Computed values

Compound & System & Theory & Remark & Result \\
\hline
gaseous ZrFCl2 & name: dichlorofluorozirconium & PBE0-D3(BJ)//ωB97X-D3(BJ) & - & vertical ionisation energy (VIE) 8.13 eV \\
Li-Ti co-doped wurtzite AlN with 2.08% Li and 4.17% Ti on the cation sites & no applied stress, one SQS realization with cell contents Al45Ti2LiN48, uniformly poled (one domain) & HSE06 hybrid DFT & the same calculation in r2SCAN+rVV10 missed its lab check & d33 6.4 pm/V; d31 -2.5 pm/V; d15 -2.5 pm/V; effective thin-film piezoelectric constant d33,f, clamped in plane, along c 4.74 pm/V \\
amorphous Al2O3 with 7.2 OH per nm² & surface O atom (bonded to H and Al, and to Si of the adsorbate; level with the adsorbate-free surface's top heavy atom) beside intact adsorbed Si(nPr)Cl3, coverage 0.90 per nm² & r2SCAN+rVV10 & one small patch, and a learned potential made the glass; the surface is metastable, as it has a lower form; at best metastable, as a reacted form is lower; a bond of the surface opens & bond length d(O-H) 0.98 angstrom; bond length d(O-Al) 1.90 angstrom; O–Si bond length to the adsorbate 1.73 angstrom \\
aqueous [SiO(C2H3NO2)(OH)2]²⁻ & tetrahedral, singlet, ligand bound by 1 O on N; ligand, in any protonation state: acetohydroxamate & ωB97M-V/SMD//B3LYP-D4 with no outer waters & - & Wiberg bond order from Si to the ligand's O on N 0.63; Si–oxo Wiberg bond index 1.10; smallest Si–O(hydroxide) Wiberg bond index (WBI) 0.66; Si–OH Wiberg bond order (highest value) 0.69 \\
gas-phase dissociative electron attachment e⁻ + SnCl3(NHtBu) → SnCl3⁻ + NHtBu & - & PBE0-D3(BJ)//ωB97X-D3(BJ) & not checked against measurements & 0 K thermochemical limit for the reaction -1.26 eV \\
thermal ALD of Ru on Ru(0001) from Ru(cymene)(chd), then NH3, then H2 & doses: 10 Pa for 2 s then 100 Pa for 10 s then 100 Pa for 10 s, with 5 s purges, chd: 1,3-cyclohexadiene, cymene: p-cymene & a mean-field microkinetic model on rev-vdW-DF2 (worse than guessing on published processes) & this model missed its lab check; the model has no sink for the precursor's carbon, so any that stays limits growth; no growth of Ru; that may be false, as this functional puts deposition too far uphill & net Ru GPC at 200 °C 0.00 atoms/nm² \\
amorphous In-Ga-Zn-O (In:Ga:Zn = 4:2:3) & In atom (bonded to 6 O; 3.38 Å from the defect) at an O vacancy holding two H (charge +2; as one H on metal and a hydroxyl; the missing O was bonded to 1 In, 1 Ga and 2 Zn; nearest metals Ga at 1.8 Å, Zn at 2.1 Å, In at 2.5 Å, Zn at 2.9 Å and Zn at 3.5 Å) & HSE06 on r2SCAN geometries & such values missed their lab check, which had only other elements; a learned potential made the glass & QCC C_Q for In-115 -144 MHz \\
adsorbate-free Ir(111) & C atom (in CO; bonded to O, and to Ir of the surface; one of 2 alike) of reacted Cr(CO)6 (split into C4CrO4 (on Ir) and 2 × CO (on Ir)), adsorbed at a surface density of 0.98 × 10¹⁴ per cm² & PBEsol ΔSCF on r2SCAN+rVV10 geometries & its lab check passed, but had no case like this; other products may be lower & Fermi-referenced C 1s XPS binding energy calibrated to a single measured peak 286.15 eV \\
Zr on Mo's site beside a vacancy of S in free-standing monolayer 2H-MoS2 & - & HSE06 hybrid DFT & the spin is unsure; such sites, shapes and spins missed their lab check & total spin magnetisation (q = +1) 3 Bohr magnetons; total spin magnetisation (q = 0) 2 Bohr magnetons \\
charge-compensated W-doped monoclinic Hf0.5Zr0.5O2 (P21/c) with W on 6.25% of the metal sites and metal vacancies on 3.12% of the metal sites & 0 GPa, Zr15Hf14W2O64 quasirandom supercell, single configuration & r2SCAN+rVV10 & - & average AIM (Bader) charge of W 3.13 e; average AIM (Bader) charge of Hf 2.72 e; average AIM (Bader) charge of Zr 2.68 e; average AIM (Bader) charge of O -1.32 e \\
β-Si3N4(0001) with 6.0 OH and 6.0 NH per nm² & recoil ejection of NH from the surface, kick along the outward normal to the group NH as a whole, which has 2 N-Si bonds to the surface and whose N lies 1.35 Å below the highest atom, 1.50 nm² cell at 0 K, one trajectory after a recoil of 11.47 eV & r2SCAN molecular dynamics & - & NH center-of-mass kinetic energy along the surface normal at 59.51 fs 0.85 eV; NH center-of-mass kinetic energy along the surface normal at 74.95 fs 0.73 eV; NH center-of-mass kinetic energy along the surface normal at 91.82 fs 0.68 eV \\
gaseous TiHCl2 & name: dichlorohydridotitanium & binary-encounter-Bethe (BEB) theory on Hartree-Fock orbitals with an ωB97M-V threshold & not checked against measurements; Hartree-Fock's electronic state may differ from DFT's & total electron-impact ionization cross section at 10 eV 0.0563 Å²; total electron-impact ionization cross section at 12 eV 0.221 Å²; total electron-impact ionization cross section at 15 eV 1.29 Å²; total electron-impact ionization cross section at 20 eV 3.85 Å²; total electron-impact ionization cross section at 30 eV 6.98 Å²; total electron-impact ionization cross section at 50 eV 9.35 Å² \\